DFT results

We ran TM on Y2Pt3PdGa2 in P3m1 and found that its density of states within about 0.2 eV of the Fermi level is 0.519 states/eV per atom. We ran TM on Y2RuNiZn in Imm2, No. 44 and found that its density of states within about 0.2 eV of the Fermi level is 0.663 states/eV per atom. When RhIn2 in I4/mcm is calculated with DFT (r2SCAN) (remark: doubtful), the density of states within about 0.2 eV of the Fermi level is 0.481 states/eV per atom, the Drude plasma energy (mean over directions) is 6.101 eV, the Drude plasma energy (in the basal plane) is 6.673 eV, the Drude plasma energy (along c) is 4.754 eV, the resistivity times mean free path, ρλ (mean over directions) is 11.45 10⁻¹⁶ Ω m² and the resistivity times mean free path, ρλ (in the basal plane) is 9.298 10⁻¹⁶ Ω m². We ran vdW-DF-cx on ZrIrGe in P-6m2, No. 187 and found that its density of states within about 0.2 eV of the Fermi level is 0.648 states/eV per atom and its mean Fermi velocity is 4.409 10⁵ m/s. When AlTiZnGa in Pmmm, No. 47 is calculated with AM05, the density of states within about 0.2 eV of the Fermi level is 0.291 states/eV per atom and the mean Fermi velocity is 6.542 10⁵ m/s. We ran DFT (LDA) on HfPd5 in Cmmm and found that its density of states within about 0.2 eV of the Fermi level is 0.459 states/eV per atom. When HfTiZnIn in P4mm (+1.2% biaxial strain in the (001) plane) is calculated with MS-B86bl, the density of states within about 0.2 eV of the Fermi level is 0.975 states/eV per atom, the mean Fermi velocity is 2.549 10⁵ m/s, the energy relative to the unstrained cell is 1.641 meV/atom and the mean in-plane stress, positive in tension is 1.070 GPa. When Mg6ZnGa in I4/mmm, No. 139 is calculated with OFR2, the density of states within about 0.2 eV of the Fermi level is 0.365 states/eV per atom.